First-principles data

Calculations on the reaction Si2Cl6(g) + H* → SiCl3* + SiHCl3(g) (exchange with a surface group; the two bonds swap partners) at a surface Ge atom on H-covered Ge(110) (1.36 nm² slab cell) with rev-vdW-DF2//r2SCAN+rVV10 (remark: not checked against measurements) yield a forward reaction barrier from the adsorbed state of 2.13 eV, an energy of the transition state above the separated reactants of 1.78 eV, a reverse activation energy from the adsorbed products of 2.46 eV and an overall activation energy, largest rise from any state to a later one, with desorption included of 2.13 eV.
With PBE0-D3(BJ)//ωB97X-D3(BJ), we obtain for the gas-phase protonolysis of MeCpPtMe3 by HBr, giving Pt(CH₃)₃Br and MeCpH (MeCpH: 1-methylcyclopentadiene) (remark: the same calculation in ωB97M-V missed its lab check on transition metals' reaction enthalpies) a ΔrH(298 K) of 21.4 kJ mol⁻¹.
Calculations on HCOO on the methylcyclopentadienyl-modified Rh(111) slab (initial MeCp surface density 1.9 per nm²) (simulation cell of 1.57 nm² in the surface plane) with optB88-vdW//rev-vdW-DF2 (remark: the same calculation in rev-vdW-DF2 missed its lab check on clean surfaces; the clean surface's cell may differ in width) yield a coverage-induced change in adsorption energy from the clean surface (positive if weaker) of -0.15 eV.
With r2SCAN meta-GGA, we obtain for a substitutional strontium impurity at the hafnium site paired with fluorine at an interstitial site (Sr_Hf–Fᵢ) in monoclinic hafnium oxide (charge -3, atom: Sr with 7 O at 2.31 to 2.52 Å and 1 F at 2.48 Å, part of the defect) a Sr Bader charge q (ground state) of 1.59 e.
Calculations on La on Hf's site next to Ta on Hf's site in HfZrO4 (space group Pc) (polar orthorhombic phase, Hf and Zr in alternate (001) planes, charge -1, spin 1/2, about C1 symmetry, nucleus: O with 1 Ta at 1.97 Å, 1 Zr at 2.08 Å and 1 La at 2.40 Å, 1.97 Å from the atom with the most spin) with PBEsol on HSE06 geometries yield an isotropic ¹⁷O HFCC of 3.83 MHz, a ¹⁷O dipolar hyperfine coupling T (A∥ = a_iso + 2T) of -3.62 MHz, a CQ(¹⁷O) of 1.97 MHz and an integrated spin magnetization in the atom's Voronoi volume of 0.045 electrons.
With LAK on r2SCAN geometries, we obtain for a Zn atom (bonded to 5 O; to 4 O without the defect; 2.56 Å from the defect) at interstitial H (charge -1; as a hydroxyl; nearest metals Ga at 2.3 Å, Zn at 2.6 Å, Ga at 2.6 Å, In at 2.8 Å and In at 2.8 Å) in amorphous In-Ga-Zn oxide (In:Ga:Zn = 2:1:3) (remark: such values missed their lab check; a learned potential made the glass; metals trap two of the electrons, and in HSE06 such forms are almost never as stable as charge +1; includes a lasting rearrangement of the glass) a ⁶⁷Zn quadrupole coupling constant (C_Q) of 16.2 MHz.
Calculations on interstitial H near the Al₂O₃/In₀.₅Ga₀.₅As(110) interface (0.2 Å into the amorphous Al2O3 from interface 2, the lower (110) face of In0.5Ga0.5As against Al2O3, bonded to 1 As at charge +1, bonded to 1 Al + 1 Ga at charge -1, Fermi level at the VBM of In0.5Ga0.5As, against H2 molecules) with r2SCAN meta-GGA (remark: one site in one model; includes a wider rearrangement of the stack; not checked against measurements) yield a formation energy for a defect charge of -1 of 0.59 eV.
With r2SCAN on r2SCAN+rVV10 geometries, we obtain for the reaction Si-O + HBr → Si-Br + H-O of one molecule with one Si-O bond in amorphous Hf₂Si₂O₅N₂ network (one typical site, d(Si–O) = 1.59 Å, ∠Si–O–Hf = 129°, attacked Si coordination 4 O, leaving O coordination 1 Si + 1 Hf) (remark: the same calculation in r2SCAN+rVV10 missed its lab check on reaction energies; a learned potential made the glass; other bonds change too; the search is unsure in glasses with a metal; the molecule splits at another bond first; the attacked bond doesn't fully break) an E(product) − E(empty glass) − E(free molecule) of 1.18 eV.